{"formula": "Ca3Al2Ti3O12", "sg": "Ia-3d", "xc": "DFT-PBEsol", "theoretical VBM–CBM gap [eV]": 3.96}
{"formula": "AlSbO4", "sg": "Cmmm", "xc": "DFT-r2SCAN", "theoretical VBM–CBM gap [eV]": 2.70}